Simulation summary

When TS1 for aqueous H2SO5 oxidation of the Si-Si bond in the silicon cluster SiH2F-SiH3 (3 further explicit waters, etchant at 1 mol/L, its parts already together, multistep oxidation; at this point: Si-O forms and H transfer) is calculated with ωB97M-V/SMD//B3LYP-D4, the WBI of the Si–Si bond to the leaving group is 0.94, the IAO partial charge of the central Si is 0.93 e, the intrinsic atomic orbital (IAO) charge of the departing silicon is 0.31 e and the WBI of the forming Si–O bond is 0.44.